Relaxed structures from a DFT study of trisilylamine adsorbed on Ge(100)-(2×1), with one OH and one H on each dimer, and every OH on the same side of the row

They can include metastable forms and reference structures, such as a clean host or a free molecule. Learned potentials proposed many of the starting structures, and made any amorphous part.

A slab (Ge56H33NO4Si3), relaxed in r2SCAN+rVV10 with the first 32 atoms held:
97
Lattice="11.3135 0 0 0 11.3135 0 0 0 32" pbc="T T F"
H 3.679 0.85 5.012
H 9.329 0.845 5
H 4.81 1.982 5.005
H 10.466 1.981 5.005
H 0.845 3.673 5
H 6.507 3.678 5.011
H 1.98 4.81 5.005
H 7.639 4.811 5.005
H 3.673 6.502 5
H 9.335 6.507 5.012
H 4.809 7.638 5.005
H 10.467 7.639 5.005
H 0.85 9.335 5.012
H 6.502 9.33 5
H 1.982 10.467 5.005
H 7.637 10.466 5.005
Ge 2.828 0 5.94
Ge 8.485 0 5.94
Ge 0 2.828 5.94
Ge 5.657 2.828 5.94
Ge 2.828 5.657 5.94
Ge 8.485 5.657 5.94
Ge 0 8.485 5.94
Ge 5.657 8.485 5.94
Ge 1.414 1.414 7.354
Ge 7.071 1.414 7.354
Ge 4.243 4.243 7.354
Ge 9.899 4.243 7.354
Ge 1.414 7.071 7.354
Ge 7.071 7.071 7.354
Ge 4.243 9.899 7.354
Ge 9.899 9.899 7.354
Ge 11.293 0.023 8.762
Ge 2.806 2.846 8.761
Ge 8.511 2.816 8.76
Ge 0.014 5.628 8.758
Ge 5.638 5.68 8.762
Ge 2.856 8.472 8.758
Ge 8.461 8.505 8.761
Ge 5.669 11.288 8.759
Ge 4.235 1.406 10.094
Ge 7.086 4.257 10.094
Ge 9.888 7.058 10.087
Ge 1.432 9.916 10.091
Ge 1.403 4.231 10.249
Ge 7.059 9.893 10.249
Ge 9.902 1.422 10.251
Ge 4.248 7.081 10.25
Ge 5.692 2.801 11.425
Ge 0.035 8.453 11.41
Ge 2.817 0.02 11.501
Ge 8.475 5.674 11.501
Ge 8.473 0.007 11.682
Ge 11.307 2.826 11.733
Ge 2.827 5.653 11.674
Ge 5.652 8.492 11.733
Ge 4.331 4.156 12.912
Ge 9.981 9.805 12.896
Ge 7.002 1.479 13.021
Ge 9.818 4.316 13.034
Ge 1.353 7.128 12.994
Ge 4.166 9.986 13.036
Ge 1.467 1.353 13.086
Ge 7.123 7.013 13.084
Ge 9.081 7.984 14.229
Ge 0.502 10.707 14.22
Ge 5.14 0.531 14.297
Ge 3.399 2.352 14.25
Ge 7.955 3.345 14.283
Ge 6.144 5.09 14.256
Ge 10.818 6.168 14.274
Ge 2.314 8.973 14.27
H 11.214 2.342 15.444
H 5.523 0.176 15.742
H 8.309 2.975 15.734
H 11.195 5.837 15.727
H 2.646 8.596 15.722
O 3.18 3.159 15.844
O 5.594 5.505 15.911
O 8.9 8.771 15.853
O 11.215 11.043 15.899
H 10.478 10.45 16.115
H 2.479 0.118 16.174
H 4.871 4.915 16.169
H 2.539 2.721 16.429
H 8.506 8.189 16.512
Si 11.034 2.281 16.917
H 9.844 1.499 17.313
H 10.801 3.686 17.364
Si 2.083 0.336 17.592
N 1.193 1.829 17.754
H 1.396 10.456 18.133
H 3.349 0.528 18.344
H 2.013 4.185 18.692
Si 1.51 2.862 19.136
H 0.267 3.067 19.918
H 2.52 2.209 20

A slab (Ge56H33NO4Si3), relaxed in r2SCAN+rVV10 with the first 32 atoms held:
97
Lattice="11.3135 0 0 0 11.3135 0 0 0 32" pbc="T T F"
H 3.679 0.85 5.012
H 9.329 0.845 5
H 4.81 1.982 5.005
H 10.466 1.981 5.005
H 0.845 3.673 5
H 6.507 3.678 5.011
H 1.98 4.81 5.005
H 7.639 4.811 5.005
H 3.673 6.502 5
H 9.335 6.507 5.012
H 4.809 7.638 5.005
H 10.467 7.639 5.005
H 0.85 9.335 5.012
H 6.502 9.33 5
H 1.982 10.467 5.005
H 7.637 10.466 5.005
Ge 2.828 0 5.94
Ge 8.485 0 5.94
Ge 0 2.828 5.94
Ge 5.657 2.828 5.94
Ge 2.828 5.657 5.94
Ge 8.485 5.657 5.94
Ge 0 8.485 5.94
Ge 5.657 8.485 5.94
Ge 1.414 1.414 7.354
Ge 7.071 1.414 7.354
Ge 4.243 4.243 7.354
Ge 9.899 4.243 7.354
Ge 1.414 7.071 7.354
Ge 7.071 7.071 7.354
Ge 4.243 9.899 7.354
Ge 9.899 9.899 7.354
Ge 11.29 0.02 8.759
Ge 8.498 2.806 8.762
Ge 2.81 2.851 8.759
Ge 0.025 5.642 8.761
Ge 5.635 5.676 8.76
Ge 2.844 8.459 8.761
Ge 8.466 8.508 8.759
Ge 5.682 11.299 8.761
Ge 4.255 1.428 10.091
Ge 7.061 4.238 10.098
Ge 9.91 7.086 10.09
Ge 1.404 9.892 10.088
Ge 9.891 1.407 10.248
Ge 1.424 4.248 10.248
Ge 7.075 9.902 10.249
Ge 4.235 7.06 10.25
Ge 8.509 5.645 11.431
Ge 2.85 11.294 11.423
Ge 5.646 2.841 11.496
Ge 11.307 8.497 11.49
Ge 0.002 2.828 11.679
Ge 2.83 5.652 11.731
Ge 5.655 8.48 11.685
Ge 8.483 11.31 11.722
Ge 1.502 1.333 12.934
Ge 6.996 1.482 13.021
Ge 9.843 4.313 12.989
Ge 7.155 6.991 12.952
Ge 1.338 7.144 13.024
Ge 4.172 9.959 12.99
Ge 4.305 4.176 13.084
Ge 9.96 9.839 13.064
Ge 0.581 10.808 14.236
Ge 5.13 0.499 14.253
Ge 3.333 2.255 14.265
Ge 8.001 3.336 14.251
Ge 6.254 5.137 14.251
Ge 10.799 6.158 14.278
Ge 9.006 7.921 14.253
Ge 2.325 8.999 14.273
H 8.284 11.194 15.584
H 5.47 0.081 15.691
H 8.407 2.995 15.689
H 11.152 5.778 15.725
H 2.702 8.654 15.722
O 0.342 0.225 15.87
O 2.806 2.647 15.937
O 6.035 5.828 15.904
O 8.508 8.374 15.927
H 2.081 2.06 16.194
H 7.825 7.767 16.243
H 5.707 5.166 16.525
H 11.139 10.982 16.465
H 5.787 2.776 16.588
Si 8.057 11.075 17.051
H 6.925 10.169 17.338
H 10.241 2.017 17.515
H 9.313 10.592 17.684
N 7.706 1.32 17.754
Si 6.117 2.005 17.827
H 5.103 0.941 17.996
Si 9.036 2.276 18.341
H 8.679 3.715 18.252
H 6.057 2.957 18.965
H 9.349 1.952 19.756

A slab (Ge56H33NO4Si3), relaxed in r2SCAN+rVV10 with the first 32 atoms held:
97
Lattice="11.3135 0 0 0 11.3135 0 0 0 32" pbc="T T F"
H 3.679 0.85 5.012
H 9.329 0.845 5
H 4.81 1.982 5.005
H 10.466 1.981 5.005
H 0.845 3.673 5
H 6.507 3.678 5.011
H 1.98 4.81 5.005
H 7.639 4.811 5.005
H 3.673 6.502 5
H 9.335 6.507 5.012
H 4.809 7.638 5.005
H 10.467 7.639 5.005
H 0.85 9.335 5.012
H 6.502 9.33 5
H 1.982 10.467 5.005
H 7.637 10.466 5.005
Ge 2.828 0 5.94
Ge 8.485 0 5.94
Ge 0 2.828 5.94
Ge 5.657 2.828 5.94
Ge 2.828 5.657 5.94
Ge 8.485 5.657 5.94
Ge 0 8.485 5.94
Ge 5.657 8.485 5.94
Ge 1.414 1.414 7.354
Ge 7.071 1.414 7.354
Ge 4.243 4.243 7.354
Ge 9.899 4.243 7.354
Ge 1.414 7.071 7.354
Ge 7.071 7.071 7.354
Ge 4.243 9.899 7.354
Ge 9.899 9.899 7.354
Ge 11.29 0.02 8.761
Ge 8.499 2.805 8.759
Ge 2.808 2.851 8.761
Ge 0.024 5.644 8.76
Ge 5.634 5.676 8.762
Ge 2.843 8.459 8.758
Ge 8.466 8.507 8.762
Ge 5.684 11.298 8.758
Ge 4.258 1.426 10.088
Ge 7.064 4.236 10.094
Ge 9.912 7.084 10.095
Ge 1.405 9.888 10.089
Ge 9.89 1.409 10.249
Ge 1.416 4.249 10.249
Ge 4.232 7.063 10.25
Ge 7.076 9.905 10.25
Ge 8.515 5.635 11.431
Ge 2.86 11.285 11.419
Ge 5.65 2.839 11.49
Ge 11.308 8.498 11.496
Ge 8.482 0.003 11.726
Ge 11.305 2.833 11.687
Ge 2.82 5.657 11.728
Ge 5.654 8.483 11.682
Ge 1.5 1.325 12.914
Ge 7.155 6.988 12.929
Ge 6.996 1.493 13.029
Ge 9.828 4.307 13.018
Ge 1.333 7.143 13.036
Ge 4.179 9.96 13.001
Ge 4.301 4.18 13.061
Ge 9.959 9.842 13.069
Ge 3.346 2.241 14.22
Ge 6.224 5.159 14.238
Ge 0.592 10.809 14.235
Ge 5.147 0.493 14.276
Ge 7.97 3.349 14.29
Ge 10.779 6.173 14.281
Ge 8.981 7.93 14.252
Ge 2.331 8.995 14.279
H 2.526 5.317 15.487
H 5.484 0.119 15.726
H 8.345 2.997 15.737
H 11.112 5.806 15.737
H 2.708 8.657 15.73
O 0.38 0.257 15.863
O 2.776 2.64 15.892
O 5.945 5.89 15.853
O 8.47 8.387 15.91
H 2.059 2.044 16.153
H 7.773 7.793 16.218
H 5.255 5.427 16.361
H 11.27 10.983 16.498
H 5.318 2.82 16.869
Si 2.367 5.222 16.962
H 1.3 4.271 17.34
H 1.95 6.571 17.437
N 3.888 4.902 17.767
Si 4.544 3.303 18.043
H 4.291 7.492 18.084
H 3.518 2.319 18.448
Si 4.481 6.203 18.787
H 5.922 5.996 19.05
H 5.503 3.452 19.169
H 3.751 6.249 20.08

A slab (Ge56H33NO4Si3), relaxed in r2SCAN+rVV10 with the first 32 atoms held:
97
Lattice="11.3135 0 0 0 11.3135 0 0 0 32" pbc="T T F"
H 3.679 0.85 5.012
H 9.329 0.845 5
H 4.81 1.982 5.005
H 10.466 1.981 5.005
H 0.845 3.673 5
H 6.507 3.678 5.011
H 1.98 4.81 5.005
H 7.639 4.811 5.005
H 3.673 6.502 5
H 9.335 6.507 5.012
H 4.809 7.638 5.005
H 10.467 7.639 5.005
H 0.85 9.335 5.012
H 6.502 9.33 5
H 1.982 10.467 5.005
H 7.637 10.466 5.005
Ge 2.828 0 5.94
Ge 8.485 0 5.94
Ge 0 2.828 5.94
Ge 5.657 2.828 5.94
Ge 2.828 5.657 5.94
Ge 8.485 5.657 5.94
Ge 0 8.485 5.94
Ge 5.657 8.485 5.94
Ge 1.414 1.414 7.354
Ge 7.071 1.414 7.354
Ge 4.243 4.243 7.354
Ge 9.899 4.243 7.354
Ge 1.414 7.071 7.354
Ge 7.071 7.071 7.354
Ge 4.243 9.899 7.354
Ge 9.899 9.899 7.354
Ge 11.295 0.021 8.758
Ge 2.807 2.85 8.764
Ge 8.508 2.812 8.76
Ge 0.021 5.63 8.759
Ge 5.635 5.677 8.759
Ge 2.851 8.466 8.759
Ge 8.464 8.505 8.76
Ge 5.669 11.297 8.761
Ge 4.237 1.417 10.104
Ge 7.074 4.25 10.091
Ge 9.901 7.065 10.085
Ge 1.424 9.908 10.089
Ge 9.911 1.424 10.246
Ge 4.235 7.062 10.249
Ge 7.061 9.898 10.243
Ge 1.411 4.238 10.258
Ge 0.028 8.462 11.434
Ge 2.818 0.01 11.483
Ge 5.671 2.828 11.459
Ge 8.489 5.659 11.465
Ge 8.486 0.006 11.674
Ge 0.005 2.828 11.73
Ge 2.821 5.652 11.717
Ge 5.645 8.478 11.698
Ge 9.979 9.823 12.926
Ge 7.025 1.487 12.999
Ge 4.323 4.171 13.008
Ge 9.822 4.318 13.02
Ge 7.134 7.006 13.008
Ge 1.339 7.141 13.029
Ge 4.156 9.952 13.003
Ge 1.484 1.349 13.069
Ge 5.19 0.466 14.24
Ge 3.452 2.257 14.247
Ge 9.031 7.989 14.211
Ge 0.495 10.757 14.246
Ge 7.974 3.339 14.285
Ge 6.204 5.126 14.258
Ge 10.771 6.189 14.268
Ge 2.303 9.002 14.29
H 0.476 2.801 15.47
H 2.398 5.209 15.462
H 5.532 0.131 15.703
H 8.338 2.967 15.73
H 11.074 5.846 15.734
H 2.687 8.647 15.733
O 8.737 8.684 15.85
O 5.828 5.736 15.904
O 11.238 11.221 15.889
O 3.263 2.772 15.981
H 10.538 10.62 16.18
H 5.24 5.141 16.388
H 8.251 8.078 16.42
H 3.287 2.008 16.569
Si 2.285 5.299 16.941
Si 0.488 2.776 16.956
H 1.942 6.708 17.273
H 10.407 2.592 17.435
H 1.309 1.659 17.475
N 1.016 4.313 17.584
H 3.606 5.02 17.564
H 10.23 5.71 18.483
Si 0.121 4.958 18.928
H 0.992 5.877 19.7
H 10.996 3.849 19.81

A slab (Ge56H33NO4Si3), relaxed in r2SCAN+rVV10 with the first 32 atoms held:
97
Lattice="11.3135 0 0 0 11.3135 0 0 0 32" pbc="T T F"
H 3.679 0.85 5.012
H 9.329 0.845 5
H 4.81 1.982 5.005
H 10.466 1.981 5.005
H 0.845 3.673 5
H 6.507 3.678 5.011
H 1.98 4.81 5.005
H 7.639 4.811 5.005
H 3.673 6.502 5
H 9.335 6.507 5.012
H 4.809 7.638 5.005
H 10.467 7.639 5.005
H 0.85 9.335 5.012
H 6.502 9.33 5
H 1.982 10.467 5.005
H 7.637 10.466 5.005
Ge 2.828 0 5.94
Ge 8.485 0 5.94
Ge 0 2.828 5.94
Ge 5.657 2.828 5.94
Ge 2.828 5.657 5.94
Ge 8.485 5.657 5.94
Ge 0 8.485 5.94
Ge 5.657 8.485 5.94
Ge 1.414 1.414 7.354
Ge 7.071 1.414 7.354
Ge 4.243 4.243 7.354
Ge 9.899 4.243 7.354
Ge 1.414 7.071 7.354
Ge 7.071 7.071 7.354
Ge 4.243 9.899 7.354
Ge 9.899 9.899 7.354
Ge 11.296 0.02 8.759
Ge 2.805 2.85 8.762
Ge 8.513 2.804 8.755
Ge 0.014 5.637 8.76
Ge 5.636 5.681 8.758
Ge 2.853 8.47 8.761
Ge 8.462 8.505 8.764
Ge 5.671 11.291 8.761
Ge 4.232 1.406 10.095
Ge 7.079 4.245 10.074
Ge 9.895 7.068 10.098
Ge 1.425 9.91 10.093
Ge 9.904 1.411 10.25
Ge 1.407 4.243 10.249
Ge 4.25 7.08 10.252
Ge 7.06 9.894 10.253
Ge 5.677 2.818 11.426
Ge 0.02 8.481 11.442
Ge 2.824 0.005 11.492
Ge 8.475 5.649 11.464
Ge 11.312 2.827 11.713
Ge 2.823 5.67 11.688
Ge 5.656 8.485 11.734
Ge 8.484 11.304 11.694
Ge 4.329 4.175 12.94
Ge 7.011 1.492 12.992
Ge 9.822 4.312 13.007
Ge 7.154 6.995 13.033
Ge 1.349 7.153 13.01
Ge 9.963 9.797 12.971
Ge 4.159 9.969 13.046
Ge 1.462 1.342 13.052
Ge 3.386 2.335 14.225
Ge 6.177 5.104 14.246
Ge 9.056 7.927 14.24
Ge 5.145 0.541 14.251
Ge 7.97 3.34 14.276
Ge 10.807 6.166 14.254
Ge 2.286 9.013 14.302
Ge 0.475 10.766 14.279
H 5.455 8.375 15.498
H 5.533 0.239 15.714
H 8.326 2.947 15.721
H 11.175 5.804 15.701
H 8.729 8.321 15.674
H 2.641 8.626 15.749
O 3.131 3.032 15.871
O 5.65 5.56 15.909
O 11.306 11.217 15.945
H 10.366 11.042 16.106
H 4.932 4.985 16.207
H 7.654 11.275 16.252
H 2.624 2.447 16.445
O 8.323 10.679 16.603
H 8.253 6.089 16.773
Si 5.446 8.482 16.982
H 4.973 9.852 17.317
H 4.526 7.487 17.572
N 7.05 8.341 17.652
Si 7.739 6.772 17.989
Si 7.919 9.806 17.959
H 6.722 5.913 18.636
H 9.216 9.456 18.568
H 7.096 10.688 18.818
H 8.883 6.969 18.912

A slab (Ge56H33NO4Si3), relaxed in r2SCAN+rVV10 with the first 32 atoms held:
97
Lattice="11.3135 0 0 0 11.3135 0 0 0 32" pbc="T T F"
H 3.679 0.85 5.012
H 9.329 0.845 5
H 4.81 1.982 5.005
H 10.466 1.981 5.005
H 0.845 3.673 5
H 6.507 3.678 5.011
H 1.98 4.81 5.005
H 7.639 4.811 5.005
H 3.673 6.502 5
H 9.335 6.507 5.012
H 4.809 7.638 5.005
H 10.467 7.639 5.005
H 0.85 9.335 5.012
H 6.502 9.33 5
H 1.982 10.467 5.005
H 7.637 10.466 5.005
Ge 2.828 0 5.94
Ge 8.485 0 5.94
Ge 0 2.828 5.94
Ge 5.657 2.828 5.94
Ge 2.828 5.657 5.94
Ge 8.485 5.657 5.94
Ge 0 8.485 5.94
Ge 5.657 8.485 5.94
Ge 1.414 1.414 7.354
Ge 7.071 1.414 7.354
Ge 4.243 4.243 7.354
Ge 9.899 4.243 7.354
Ge 1.414 7.071 7.354
Ge 7.071 7.071 7.354
Ge 4.243 9.899 7.354
Ge 9.899 9.899 7.354
Ge 11.292 0.019 8.763
Ge 2.81 2.85 8.76
Ge 8.505 2.803 8.759
Ge 0.027 5.633 8.757
Ge 5.634 5.678 8.762
Ge 2.841 8.468 8.761
Ge 8.462 8.509 8.759
Ge 5.679 11.298 8.761
Ge 4.249 1.422 10.095
Ge 7.065 4.232 10.087
Ge 9.909 7.075 10.076
Ge 1.409 9.9 10.102
Ge 4.234 7.072 10.246
Ge 9.894 1.408 10.253
Ge 1.419 4.242 10.252
Ge 7.074 9.907 10.252
Ge 8.501 5.647 11.422
Ge 2.84 0 11.455
Ge 5.658 2.831 11.48
Ge 11.302 8.482 11.469
Ge 0.007 2.818 11.699
Ge 2.828 5.66 11.714
Ge 5.644 8.496 11.69
Ge 8.487 11.31 11.727
Ge 7.153 7.001 12.938
Ge 1.486 1.323 13
Ge 6.994 1.481 13.031
Ge 4.298 4.167 13.034
Ge 9.838 4.322 12.986
Ge 1.337 7.148 13.012
Ge 9.976 9.825 13.037
Ge 4.17 9.98 13.017
Ge 7.971 3.363 14.243
Ge 6.212 5.158 14.218
Ge 8.993 7.933 14.249
Ge 5.136 0.517 14.297
Ge 3.345 2.279 14.285
Ge 10.792 6.176 14.27
Ge 2.307 9.007 14.272
Ge 0.547 10.771 14.261
H 10.85 3.078 15.628
H 5.496 0.131 15.741
H 8.413 0.078 15.702
H 8.364 3.05 15.701
H 11.149 5.786 15.715
H 2.677 8.636 15.716
H 0.182 11.182 15.688
O 5.944 5.837 15.868
O 8.466 8.356 15.912
O 2.951 2.73 15.967
H 1.987 2.754 16.101
H 7.769 7.752 16.202
O 0.093 2.701 16.318
H 5.434 5.241 16.428
Si 8.399 0.33 17.17
H 7.507 1.485 17.436
H 10.695 9.472 17.499
Si 10.659 2.285 17.743
N 9.997 0.698 17.762
H 7.897 10.443 17.875
H 9.57 3.258 17.992
H 1.085 11.039 18.229
Si 10.965 10.671 18.329
H 0.428 2.356 18.744
H 10.643 10.351 19.742

A slab (Ge56H24O4), relaxed in r2SCAN+rVV10 with the first 32 atoms held:
84
Lattice="11.3135 0 0 0 11.3135 0 0 0 28" pbc="T T F"
H 3.679 0.85 5.012
H 9.329 0.845 5
H 4.81 1.982 5.005
H 10.466 1.981 5.005
H 0.845 3.673 5
H 6.507 3.678 5.011
H 1.98 4.81 5.005
H 7.639 4.811 5.005
H 3.673 6.502 5
H 9.335 6.507 5.012
H 4.809 7.638 5.005
H 10.467 7.639 5.005
H 0.85 9.335 5.012
H 6.502 9.33 5
H 1.982 10.467 5.005
H 7.637 10.466 5.005
Ge 2.828 0 5.94
Ge 8.485 0 5.94
Ge 0 2.828 5.94
Ge 5.657 2.828 5.94
Ge 2.828 5.657 5.94
Ge 8.485 5.657 5.94
Ge 0 8.485 5.94
Ge 5.657 8.485 5.94
Ge 1.414 1.414 7.354
Ge 7.071 1.414 7.354
Ge 4.243 4.243 7.354
Ge 9.899 4.243 7.354
Ge 1.414 7.071 7.354
Ge 7.071 7.071 7.354
Ge 4.243 9.899 7.354
Ge 9.899 9.899 7.354
Ge 11.291 0.02 8.76
Ge 8.499 2.805 8.761
Ge 2.808 2.851 8.759
Ge 0.021 5.645 8.761
Ge 5.635 5.677 8.76
Ge 2.844 8.46 8.758
Ge 8.466 8.507 8.762
Ge 5.685 11.296 8.759
Ge 4.253 1.421 10.085
Ge 7.062 4.237 10.095
Ge 9.905 7.082 10.1
Ge 1.403 9.887 10.089
Ge 9.893 1.409 10.249
Ge 1.418 4.251 10.246
Ge 4.238 7.067 10.248
Ge 7.078 9.904 10.253
Ge 8.502 5.638 11.442
Ge 2.854 11.286 11.421
Ge 5.645 2.835 11.484
Ge 11.302 8.501 11.494
Ge 11.311 2.834 11.683
Ge 2.825 5.661 11.719
Ge 5.658 8.482 11.689
Ge 8.489 11.312 11.727
Ge 1.494 1.322 12.919
Ge 6.996 1.49 13.018
Ge 9.838 4.312 13.01
Ge 7.154 6.991 12.961
Ge 1.337 7.15 13.023
Ge 4.175 9.961 13
Ge 4.299 4.179 13.058
Ge 9.967 9.842 13.078
Ge 3.333 2.234 14.224
Ge 6.241 5.114 14.246
Ge 5.147 0.499 14.267
Ge 7.991 3.332 14.28
Ge 10.799 6.165 14.281
Ge 9.003 7.928 14.264
Ge 2.317 9.01 14.275
Ge 0.568 10.821 14.266
H 5.488 0.138 15.721
H 8.344 2.984 15.732
H 11.164 5.785 15.725
H 2.709 8.644 15.718
O 0.191 0.087 15.915
O 2.607 2.463 15.866
O 8.483 8.378 15.92
O 5.97 5.558 15.979
H 5.238 6.178 16.068
H 0.803 0.797 16.155
H 7.96 7.667 16.311
H 3.256 2.741 16.521
